## TiMoNi (I4mm, tetragonal)
r2SCAN+rVV10 results
resistivity–mean free path product in the basal plane: 10.17 10⁻¹⁶ Ω m²
ρλ figure of merit for c-axis transport: 16.40 10⁻¹⁶ Ω m²

## TaSi (I41/amd, tetragonal), at the lattice parameters of TaAl
GGA-PBEsol results
resistivity–mean free path product in the basal plane: 8.245 10⁻¹⁶ Ω m²
ρλ figure of merit for c-axis transport: 8.186 10⁻¹⁶ Ω m²

## BaCuAs2 (R-3m), on the lattice of BaRhAs2
GGA-PBEsol results
resistivity–mean free path product in the basal plane: 10.80 10⁻¹⁶ Ω m²
ρλ figure of merit for c-axis transport: 23.61 10⁻¹⁶ Ω m²

## TaTi2N3 (R32, rhombohedral)
GGA-PBEsol results
resistivity–mean free path product in the basal plane: 7.281 10⁻¹⁶ Ω m²
ρλ figure of merit for c-axis transport: 13.93 10⁻¹⁶ Ω m²
ν_VRH: 0.239
polycrystalline longitudinal sound velocity: 7.903 km/s
S-wave velocity of the polycrystalline material: 4.625 km/s
Debye temperature ΘD from the average sound velocity: 711.3 K

## SrPtAs (P-6m2, hexagonal)
vdW-DF2 results
resistivity–mean free path product in the basal plane: 13.23 10⁻¹⁶ Ω m²
ρλ figure of merit for c-axis transport: 31.98 10⁻¹⁶ Ω m²

## PtAl4Ga (P4/mmm, tetragonal)
GGA-PBEsol results
resistivity–mean free path product in the basal plane: 13.95 10⁻¹⁶ Ω m²
ρλ figure of merit for c-axis transport: 18.99 10⁻¹⁶ Ω m²
ν_VRH: 0.309
polycrystalline longitudinal sound velocity: 5.250 km/s
S-wave velocity of the polycrystalline material: 2.758 km/s
Debye temperature ΘD from the average sound velocity: 353.1 K

## HfZrVN2 (R3m, rhombohedral)
GGA-PBEsol results
resistivity–mean free path product in the basal plane: 17.98 10⁻¹⁶ Ω m²
ρλ figure of merit for c-axis transport: 8.837 10⁻¹⁶ Ω m²
ν_VRH: 0.262
polycrystalline longitudinal sound velocity: 6.559 km/s
S-wave velocity of the polycrystalline material: 3.723 km/s
Debye temperature ΘD from the average sound velocity: 532.7 K

## YZrN2 (P4/mmm, tetragonal)
r²SCAN results
resistivity–mean free path product in the basal plane: 12.16 10⁻¹⁶ Ω m²
ρλ figure of merit for c-axis transport: 12.61 10⁻¹⁶ Ω m²

## MoPd2 (R-3m, rhombohedral)
r²SCAN results
resistivity–mean free path product in the basal plane: 5.339 10⁻¹⁶ Ω m²
ρλ figure of merit for c-axis transport: 10.60 10⁻¹⁶ Ω m²

## Ta3TiN2 (P3m1, trigonal)
GGA-PBEsol results
resistivity–mean free path product in the basal plane: 11.99 10⁻¹⁶ Ω m²
ρλ figure of merit for c-axis transport: 9.046 10⁻¹⁶ Ω m²
ν_VRH: 0.296
polycrystalline longitudinal sound velocity: 5.696 km/s
S-wave velocity of the polycrystalline material: 3.066 km/s
Debye temperature ΘD from the average sound velocity: 434.5 K

## TaPd2P2 (P-3m1, trigonal)
GGA-PBEsol results
resistivity–mean free path product in the basal plane: 11.97 10⁻¹⁶ Ω m²
ρλ figure of merit for c-axis transport: 10.12 10⁻¹⁶ Ω m²
ν_VRH: 0.373
polycrystalline longitudinal sound velocity: 5.093 km/s
S-wave velocity of the polycrystalline material: 2.288 km/s
Debye temperature ΘD from the average sound velocity: 309.0 K

## AgCd (P4/mmm)
AM05 results
resistivity–mean free path product in the basal plane: 8.780 10⁻¹⁶ Ω m²
ρλ figure of merit for c-axis transport: 8.858 10⁻¹⁶ Ω m²

## Cd3Pd (I4/mmm, tetragonal)
BEEF-vdW results
resistivity–mean free path product in the basal plane: 9.738 10⁻¹⁶ Ω m²
ρλ figure of merit for c-axis transport: 14.92 10⁻¹⁶ Ω m²

## MgHf2Zn (P4mm, tetragonal)
r²SCAN results
resistivity–mean free path product in the basal plane: 14.23 10⁻¹⁶ Ω m²

## Zr2InN (R-3m)
GGA-PBEsol results
resistivity–mean free path product in the basal plane: 18.10 10⁻¹⁶ Ω m²
ρλ figure of merit for c-axis transport: 17.62 10⁻¹⁶ Ω m²

## PtPd (P63/mmc), on the lattice of PtAu
GGA-PBEsol results
resistivity–mean free path product in the basal plane: 4.144 10⁻¹⁶ Ω m²
ρλ figure of merit for c-axis transport: 8.620 10⁻¹⁶ Ω m²